DFT results

DFT-HSE06 predicts that N_i in normal spinel magnesium aluminum oxide (atoms exchanged with reservoirs of the pure elements) (remark: a lower state may be missing; not checked against measurements) has an energy of defect formation with the Fermi level at the gap centre of 5.99 eV, a most stable charge state with the Fermi level at midgap of 0.00 e, a charge-state +3 formation energy (EF at the VB maximum) of 0.23 eV, a charge-state +1 formation energy (EF at the VB maximum) of 3.30 eV, a charge-state 0 formation energy (EF at the VB maximum) of 5.99 eV and a charge-state -1 formation energy (EF at the VB maximum) of 9.74 eV.
rev-vdW-DF2 gives the reaction HCOOH* → HCO* + OH* on Cu(111) (remark: this method missed its lab check) a barrier height from the adsorbed reactant to the transition state of 1.29 eV and a TS energy vs. gas-phase reactant of 0.86 eV.
RPBE gives Pt on Si's site in MoSi2 (space group I4/mmm) (remark: not checked against measurements) a formation energy above that of the most favorable Pt site, at the Mo-rich extreme where the formation energy of a native defect falls to zero of 0.00 eV, a formation energy above that of the most favorable Pt site, at the Si-rich extreme where the formation energy of a native defect falls to zero of 4.74 eV and a defect formation energy relative to the lowest-energy Pt site, with chemical potentials halfway between their extremes of 0.72 eV.
PW6B95-D3(BJ)//ωB97X-D3(BJ) gives a reaction intermediate of HfF4 + AlI3 → HfF3I + AlFI2 (ligand exchange, gas phase) (singlet, both breaking and forming bonds present, off the reaction path) (remark: not checked against measurements) a relative enthalpy ΔH at 298 K (isolated reactants taken as zero) of -122.5 kJ mol⁻¹.
RPBE + Boltzmann transport predicts that CaGe2Ni2 (space group I4/mmm, tetragonal) (remark: the same calculation in r2SCAN missed its lab check) has a ρph along the a axis at 673 K of 49.7 μΩ·cm, a c-axis phonon-limited resistivity at 673 K of 42.9 μΩ·cm and a direction-averaged phonon-limited resistivity at 673 K of 47.2 μΩ·cm.
r2SCAN+rVV10 predicts that polar Pca2₁ HfO2 containing Be on 6.25% of cation sites together with compensating O-site vacancies on 3.12% of O sites (cell relaxed to zero stress, single Hf30Be2O62 SQS, all units switched together through Pbcm, oxygen penetrating the cation planes) has an average anion displacement relative to the cations of 0.744 Å and a path-averaged effective charge of an anion of -2.00 e.
rev-vdW-DF2//PBE0-D3(BJ) gives the gas-phase reaction Al(CH3CH(CH2)CH3)2(Me-amd) → Al(CH3CH(CH2)CH3)(Me-amd) + CH3CH(CH2)CH3 (Me-amd: N,N'-dimethylacetamidinate) (remark: not checked against measurements) a 298 K enthalpy of reaction of 316.6 kJ mol⁻¹.
DFT-r2SCAN gives Ru (space group P63/mmc) (under a constant hydrostatic tension of 2 GPa, in tension along [0001], other stresses relaxed, stress and strain counted from the hydrostatic state) (remark: past the first instability in r2SCAN) a lateral strain normal to both the tensile axis and [2-1-10] at 7.5% elongation of -1.3 %, a lateral strain normal to both the tensile axis and [2-1-10] at 10% elongation of -1.7 %, a lateral strain normal to both the tensile axis and [2-1-10] at 12.5% elongation of -2.0 %, a lateral strain normal to both the tensile axis and [2-1-10] at 15% elongation of -2.4 %, a lateral strain normal to both the tensile axis and [2-1-10] at 17.5% elongation of -2.8 % and a lateral strain normal to both the tensile axis and [2-1-10] at 20% elongation of -3.2 %.
PBEsol (partly with r2SCAN force constants) + T-matrix and Boltzmann transport predicts that Ti_i in Si (elemental silicon) (defect charge +1, spin moment 3 μB, concentration 1·10²⁰ cm⁻³, RTA solution at T = 300 K, neglecting scattering by free electrons and holes) (remark: the same calculation in r2SCAN missed its lab check on dopants that give free carriers; leaves out scattering by the defect's spin or reorientation) has a phonon frequency at 50% cumulative lattice thermal conductivity of 1.6 THz and a Λph at 50% cumulative κph of 1400 nm.
DD-r2SCAN gives S on O's site next to a vacancy of O in α-quartz SiO2 (space group P3221) (net spin 1 μB at charge +1 and 0 μB at charge 0, in a metastable form at charge 0) (remark: one charge is never the lowest (negative U); such values missed their lab check) an E_rel (q = +1, from the q = 0 geometry) of 1.51 eV, a S (q = +1, from the q = 0 geometry) of 35, an effective phonon energy ħΩ in charge state +1, along the +1/0 configuration coordinate of 36 meV, an E_rel (q = 0, from the q = +1 geometry) of 1.56 eV, a S (q = 0, from the q = +1 geometry) of 34 and an effective phonon energy ħΩ in charge state 0, along the +1/0 configuration coordinate of 39 meV.
rev-vdW-DF2 gives cyclo[CH(SiH3)CHCHCHCH] adsorbed on Si/Ti-terminated C54-TiSi2(131) (axes a < b < c) (remark: this method missed its lab check) an Ead (negative = bound) of -2.38 eV and a formation energy (gas-phase references: SiH4, CH4, H2) of 3.62 eV.
optB88-vdW//rev-vdW-DF2 gives AlH2(N(CH3)2) on IrAl(110) terminated by both Al and Ir (remark: the same calculation in rev-vdW-DF2 missed its lab check; a bond is so stretched that an adsorbate may be little more than its pieces) an Ead (negative = bound) of -3.47 eV and a reaction energy to form it from solid aluminum and gaseous CH4, NH3 and H2 of -1.32 eV.
r2SCAN with semicore states predicts that an In atom (bonded to 5 O at 2.04 to 2.32 Å) in InGaZnO4 with an amorphous structure (melt-quench model no. 1, without defects) (remark: such values missed their lab check, which had only other elements; a learned potential made the glass) has a nuclear quadrupole interaction constant C_Q(¹¹⁵In) of 301 MHz.
RPBE//rev-vdW-DF2 gives NH3(ads) → NH2(ads) + H(ads) on NiSi(010) (Ni/Si termination, b < a < c) a barrier height from the adsorbed reactant to the transition state of 0.65 eV and a TS energy vs. gas-phase reactant of 0.04 eV.
harmonic transition-state theory on r2SCAN+rVV10//rev-vdW-DF2 predicts that CNCNC* dissociation into CNC* and CN* on Ni(111) (remark: the same calculation in rev-vdW-DF2 missed its lab check on barriers) has a log10 k_fwd (s⁻¹) at 200 °C of 6.9, a log10 k_fwd (s⁻¹) at 300 °C of 8.1, a log10 k_fwd (s⁻¹) at 400 °C of 8.9 and a log10 of the reverse reaction rate per site in s⁻¹ at unit coverages and 300 °C of 4.9.
DD-PBE0 on r2SCAN+rVV10 geometries predicts that anatase TiO2 with 2 Dy for Ti and 1 O vacancy in 8 formula units (lowest arrangement found, stress-free, space group P1) (remark: not checked against measurements; the anatase cell is probably only metastable; the anatase cell is partly reconstructed; 4f levels left out) has a computed band gap Eg of 4.64 eV.
rev-vdW-DF2 predicts that the reaction SiH2OC(CH3)(CHC(CH3)(O))* → acac* + SiH2* on Mo(321) (acac: acetylacetonate) (remark: not checked against measurements) has a ΔEr (each adsorbed species calculated separately) of -0.55 eV.
r2SCAN on r2SCAN+rVV10 geometries predicts that one H2 molecule in hydrogenated a-SiCN containing 39 atom % H (Si36N22C28H54 supercell) (lowest-energy site in one cell, centered 2.4 Å from the nearest atom of the pristine glass, shortest H–H contact 2.39 Å) (remark: not checked against measurements; the glass is a bond-switching model) has a solution energy (relative to the free gas, negative if bound) of -0.03 eV.
LAK on r2SCAN geometries gives cubic SiC (3C, F-43m) with 6.25% of the silicon atoms replaced by boron (3.0×10²¹ cm⁻³) (neutral dopants in a periodic supercell, undoped r2SCAN lattice parameters, without SOC) (remark: the same calculation in HSE06 missed its lab check) a m_opt (pristine host, rigid-band model, equal hole density) of 0.736 m₀ and a bare plasma energy for the same number of holes in the rigid bands of the undoped host of 2.38 eV.
PBEsol (partly with r2SCAN force constants) + T-matrix and Boltzmann transport predicts that Br on C's site in 3C-SiC (space group F-43m) (charge +3, no free-carrier scattering) (remark: the same calculation in r2SCAN missed its lab check on dopants that give free carriers; the defect's scattering is probably a little low; may not be converged in the phonon mesh; from a small supercell, whose images affect the defect strongly) has a lattice thermal conductivity at 300 K for a defect concentration of 1 × 10¹⁷ cm⁻³ of 479 W/m·K, a κL at 300 K with 1 × 10¹⁸ defects/cm³ of 452 W/m·K, a 300 K lattice thermal conductivity at a defect density of 1E19 cm-3 of 351 W/m·K and a lattice heat conductivity for 1 × 10²⁰ defects per cubic centimetre at 300 K of 184 W/m·K.
transition-state theory on rev-vdW-DF2//r2SCAN+rVV10 predicts that the reaction O-H* + Ru(tmm)(CO)3 → O-Ru(CO)3(tmm·H)* (Ru(tmm)(CO)3 = tricarbonyl(trimethylenemethane)ruthenium) at a full inhibitor layer of aniline (bound by aniline + OH* → C6H6N* + H2O; 4.2 per nm²), less one molecule per cell, on OH-terminated amorphous HfO2 (6.7 OH nm⁻²) (1.19 nm² surface unit cell, gas-phase pressure of 10 Pa) (remark: not checked against measurements; one patch of a glass that a learned potential made; with estimated vibrations) has a log10 of the rate constant from the adsorbed state in s⁻¹ at 250 °C of -17.0.
DFT (LDA) gives polar orthorhombic (Pca21) ZrO2 with Sr on 3.12% of the cation sites and compensating vacancies on 1.56% of the O sites (clamped to the polar phase's (111) plane at -1% biaxial strain, in its own lowest orientation, one quasi-random Zr31SrO63 cell) (remark: not checked against measurements) an energy difference from the polar Pca2_1 film, E − E_film(Pca2_1) of 0.0 meV per formula unit.
ωB97M-V//ωB97X-D3(BJ) predicts that the gas-phase dissociation In(NMe2)2⁺ → In(NMe2) + NMe2⁺ (remark: not checked against measurements; a ground state's spin is unsure; the ion is taken intact, though it has a lower isomer) has an E_diss at 0 K of 3.04 eV.
DFT-PBEsol gives the band of the symmetric C-H stretch of CH3 bonded to N (6 modes per cell) at the reacting site after the step O-H* + Hf(NMe2)4 → O-Hf(NMe2)3* + HNMe2 on Ge(100)-2×1 saturated with one OH and one H per dimer (OH groups aligned on one side of the row) (1.3 nm² per periodic cell) (remark: not checked against measurements; the product may have lower forms; rough, from few k-points) an IR band intensity per simulation cell (sum over both field directions parallel to the surface) of 700 km/mol.
rev-vdW-DF2 predicts that an antiparallel-stacked SnSe2 bilayer in the AbC AcB configuration (+4% equibiaxial strain, bottom-up stacking notation, uppercase anions) (remark: not checked against measurements; sensitive to the choice of valence shells) has an interlayer spacing d (between the facing atomic planes) of 2.675 Å.
r2SCAN + transition-state theory with r2SCAN vibrations gives interstitial Si in Rh2Si (space group Pnma) (remark: this method missed its lab check on diffusion in compounds) a log10 Dd ∥ c (defect diffusivity in cm²/s, T = 300 °C) of -11.1.
r2SCAN+rVV10 predicts that one Li atom on free-standing monolayer 1H-MoSe2 with O in place of one Se of the upper face (at the transition state for passing through) has a h above the central plane of the sheet of -0.40 Å, a Bader charge of Li of 0.80 e, a Hirshfeld atomic spin moment, Li of 0.03 μ_B, a total spin moment of the cell of 1 μ_B, a r_min(Li–Mo) of 2.21 Å and a r_min(Li–Se) of 2.31 Å.
DFT-PBEsol predicts that C_i in Mo3Si (trimolybdenum silicide) (space group Pm-3n, cubic) (remark: not checked against measurements) has a formation energy above that of the most favorable C site, at the Mo-rich extreme where the formation energy of a native defect falls to zero of 1.14 eV, a formation energy above that of the most favorable C site, at the Si-rich extreme where the formation energy of a native defect falls to zero of 0.66 eV and a defect formation energy relative to the lowest-energy C site, with chemical potentials halfway between their extremes of 0.19 eV.
scalar-relativistic ωB97M-V predicts that the isolated neutral V–Lu diatomic system (lowest state found, classical two-body scattering using the repulsive portion of V(R), COM collision energy) (remark: not checked against measurements) has an elastic momentum-transfer cross section Qm at 100 eV of 3.94 Å², an elastic momentum-transfer cross section Qm at 300 eV of 2.53 Å², an elastic momentum-transfer cross section Qm at 1000 eV of 1.45 Å² and an elastic momentum-transfer cross section Qm at 3000 eV of 0.784 Å².
HSE06-D3(BJ)//r2SCAN+rVV10 gives the ligand transfer F* + Sn(acac)2 → acac* + SnF(acac), which hands acac to a top In atom (originally bonded to 3 O and 3 F) on F-terminated bixbyite In2O3(111) (3.4 F nm⁻²) (1.78 nm² slab cell) (remark: r2SCAN+rVV10 missed its lab check on barriers; a higher saddle may lie on the way; a lower path may exist; the barrier may be largely the molecule's release from another site; the product has a lower form) an overall barrier including desorption (largest rise from any state to a later one) of 1.92 eV.
transition-state theory on RPBE with rev-vdW-DF2's prefactor gives a single Ta adatom on bare TiN(111), ending in Ti (remark: the same calculation in r2SCAN+rVV10 missed its lab check on barriers; the program warned about an electronic state; the slab's magnetism may be an artefact) a Γ_hop per path in the easiest direction at 25 °C of 4.6e+08 s⁻¹, a Γ_hop per path in the easiest direction at 100 °C of 2.4e+09 s⁻¹, a Γ_hop per path in the easiest direction at 250 °C of 1.6e+10 s⁻¹ and a Γ_hop per path in the easiest direction at 400 °C of 4.5e+10 s⁻¹.
BEEF-vdW + harmonic transition-state theory on rescaled rev-vdW-DF2 geometries and vibrations gives outward diffusion of C at the Ru/Si-terminated CsCl-type RuSi(110) surface (1.4 C atoms/nm², from its most stable site up to 2.15 Å deep to that on the surface) (remark: not checked against measurements) a log₁₀ k (T = 200 °C, k in s⁻¹) of 11.1, a log₁₀ k (T = 300 °C, k in s⁻¹) of 11.5 and a log₁₀ k (T = 400 °C, k in s⁻¹) of 11.7.